Within r2SCAN, Cu3Mg2TaO6 (C2/m) is found to have a magnetic moment per atom of 0.0 μB per atom. Within r2SCAN, Sc6GeSe5 (C2/m) is found to have a K0 of 84 GPa.